## PtAu3 in R-3m, #166, (11-20) surface, film thickness 7.1 Å
HSE06 results
computed band gap: 0.00 eV